bare W(110) versus amorphous Si3N4 with 4.3 NH2 and 4.3 NH per nm², initial uptake of tetrakis(dimethylamido)hafnium after the inhibitor C6H6 (100 Pa; a layer with a one-molecule gap in each cell wherever it stays), precursor at 10 Pa
functional: transition-state theory on optB88-vdW//r2SCAN+rVV10 (no better than guessing on published processes)
remark: r2SCAN+rVV10 missed its lab check on sticking probabilities; first steps on ideal surfaces, not a film's selectivity; one patch of a glass that a learned potential made; the slab has a lower form; this approach missed its lab check on selectivity; uptake on W(110) is rough
decadic logarithm of the uptake rate ratio r(W(110))/r(Si₃N₄) at 150 °C: -2.0
decadic logarithm of the uptake rate ratio r(W(110))/r(Si₃N₄) at 250 °C: -2.0
decadic logarithm of the uptake rate ratio r(W(110))/r(Si₃N₄) at 350 °C: -1.7